At the PBEsol level, a sheet of NiZnPCl shows a net magnetic moment μ of 0.4 μB/atom. According to HSE06, Zr₂HfGeO₈ (C222) has a theoretical minimum direct band gap of 5.394 eV. At the GFN1-xTB (tight binding) level, Nb2Mo2Se7Te (Pm) (remark: doubtful: it relaxed to a cell whose proportions differ from the given one's by over 8%) shows a V/N of 19 Å³/atom. According to PBEsol, IrCoSi₂ (P2₁) has an average distance from the Ir site to its 13 nearest neighbors of 2.640 angstrom.